According to r2SCAN ΔSCF on r2SCAN+rVV10 geometries, a surface Ru atom (bonded to 9 Ru, and to Cl of the adsorbate; 1.2 Å below the adsorbate-free surface's top heavy atom) beside intact adsorbed SiMeCl3 on Ru(0001)-p(2×2)-O (θ = 1/4, hcp sites) (surface coverage 0.99 nm⁻²) (remark: its lab check passed, but had no case like this; at best metastable, as a reacted form is lower) has a core-level Ru 3d5/2 binding energy (from the Fermi level, calibrated to one measured line) of 279.58 eV, a core-level Ru 3d5/2 binding-energy shift (relative to the substrate's own line) of -0.42 eV, an initial-state part of the Ru 3d5/2 shift (relative to the substrate's own line) of -0.38 eV and a final-state (screening) part of the Ru 3d5/2 shift (relative to the substrate's own line) of -0.04 eV.